Simulation summary

compound & space group & case & theory & remark & result \\
\hline
the gas-phase ion-pair formation e⁻ + YH(OiPr)2 → Y(OiPr)2⁺ + H⁻ + e⁻ & - & - & PBE0-D3(BJ)//ωB97X-D3(BJ) & not checked against measurements & thermochemical threshold energy at 0 K 7.48 eV \\
CH3OH/Mo(110) with 2.3 EtCp nm⁻² preadsorbed & - & slab cell with a surface area of 1.75 nm² & r2SCAN+rVV10//rev-vdW-DF2 & the same calculation in rev-vdW-DF2 missed its lab check on clean surfaces & adsorption energy (negative if bound) -0.54 eV \\
4H-SiC & P6_3mc, no. 186 & complex formed by a B atom occupying a C lattice site and a C vacancy, both defects at cubic (k) sites of the C sublattice, net magnetic moment 1 μB when the charge is 0 and 0 μB when it is -1 & DD-r2SCAN & - & mass-weighted displacement ΔQ between the charge states (0/-1) 1.90 amu^½ Å; largest displacement of an atom between the charge states (0/-1) 0.17 Å \\
reaction Ir(C2H4)2(Cp)* → Ir(cyclo[CCHCHCHCH])(C2H4)2* + H* on Ir(211) precovered with 7.7 O per nm² & - & slab cell with a surface area of 1.82 nm² & optB88-vdW//rev-vdW-DF2 & the same calculation in rev-vdW-DF2 missed its lab check on clean surfaces' barriers; it binds differently on the clean surface & energy of the transition state less that on the clean surface, both relative to the gas 2.21 eV \\
BP (F-43m) with C on 6.25% of the B sites (2.7×10²¹ cm⁻³) & - & periodic array of neutral dopants, at the undoped r2SCAN lattice, no spin-orbit coupling & HSE06 on r2SCAN geometries & not checked against measurements & shift on doping of the lowest level into which the conduction band edge splits -0.271 eV; spectral weight of the lowest level into which the conduction band edge splits 89 %; shift on doping of the second-lowest level into which the conduction band edge splits 0.611 eV; spectral weight of the second-lowest level into which the conduction band edge splits 9 % \\
cubic BN & - & vanadium atom occupying a B lattice site, charge 0, spin 1, about Td symmetry, nucleus: B with 4 N at 1.55 to 1.57 Å, 4.44 Å from the atom with the most spin, mean of 12 alike & r2SCAN on HSE06 geometries & in a test radical the isotropic part was over 25% off the all-electron value & isotropic ¹¹B hyperfine coupling a 0.16 MHz; axial ¹¹B hyperfine coupling b (A∥ = a + 2b) 0.27 MHz \\
amorphous oxide of In and Ga in the atomic ratio 1:2 & - & H atom (of a hydroxyl; nearest O at 0.994 and 1.71 Å; its O has Ga at 2.02 Å (which has 6 O), In at 2.26 Å (5 O), In at 2.35 Å (7 O)) at interstitial H (charge -1; as a hydroxyl; nearest metals Ga at 2.3 Å, Ga at 2.5 Å, In at 2.5 Å, Ga at 2.9 Å and In at 3.0 Å) & r²SCAN & such values missed their lab check, which had only other elements; a learned potential made the glass; metals trap two of the electrons, and in HSE06 such forms are almost never as stable as charge +1; includes a lasting rearrangement of the glass & quadrupole coupling C_Q of ²H 0.206 MHz; field-gradient asymmetry η 0.08 \\
the reaction MoF6* + SiI3* → MoF5* + SiFI3* on Si-terminated hexagonal MoSi2(10-11) & - & - & r2SCAN+rVV10//rev-vdW-DF2 & this method puts whole depositions too far uphill; the surface itself rearranges; an adsorbate has partly split & reaction energy (each species adsorbed separately) 0.08 eV \\